DFT results

With DFT-r2SCAN, we obtain for Al2TaSbO8 (P2) a formation energy of -2.81 eV/atom.